formula  symmetry  system  functional  result
InGaAl2O6  R3  -1.5% uniaxial strain along [11-20]  SevenNet-0+D3(BJ) (machine-learned potential)  strain energy 1.862 meV per atom; stress along the uniaxial loading direction (positive for tension) -4.021 GPa
PbSnSSe  Pmm2  -1.5% biaxial strain in the (001) plane  PBE  strain energy 3.892 meV per atom; mean biaxial stress (tension positive) -1.393 GPa
PbTiO₃ (lead titanate)  #160  uniaxial strain ε = +2% along [0001]  PBE  strain energy 2.168 meV per atom; stress along the uniaxial loading direction (positive for tension) 2.838 GPa
LaLuO₃ (lanthanum lutetium oxide)  #156  +2.4% isotropic strain within the (0001) plane  TPSS  strain energy 12.63 meV per atom; mean biaxial stress (tension positive) 5.745 GPa
Sb₆SeTe₈  #8  shear strain of +1.2% between the [010] and [001] directions  PBE+D3(BJ)  strain energy 0.610 meV per atom; shear stress 0.516 GPa
InGa3P3Sb  Pmm2  -1.2% uniaxial strain along [100]  GFN1-xTB (tight binding)  strain energy 1.030 meV per atom; stress along the uniaxial loading direction (positive for tension) -1.112 GPa
ordered NiGe₀.₅Si₀.₅  #11  +1.6% equibiaxial strain in (100), other strain components zero  MACE-MPA-0 (machine-learned potential)  strain energy 5.965 meV per atom; mean biaxial stress (tension positive) 4.444 GPa
zinc-blende gallium antimonide  #216  -4.5% isotropic strain within the (111) plane  PBE  strain energy 45.15 meV per atom; mean biaxial stress (tension positive) -5.684 GPa
Mg₃MnTe₄  #115  +1.5% isotropic strain within the (001) plane  MACE-MPA-0 (machine-learned potential)  strain energy 1.735 meV per atom; mean biaxial stress (tension positive) 0.538 GPa
ordered LiTa₀.₅Nb₀.₅O₃  #146  +1.2% isotropic strain within the (0001) plane  PBE  strain energy 2.030 meV per atom; mean biaxial stress (tension positive) 2.566 GPa
Ba3Si6N4O9  P3  -3% biaxial strain in the (0001) plane  PBEsol  strain energy 18.16 meV per atom; mean biaxial stress (tension positive) -6.715 GPa
wurtzite InN  P63mc  +2% biaxial strain in the (0001) plane  PBEsol  strain energy 9.003 meV per atom; mean biaxial stress (tension positive) 4.686 GPa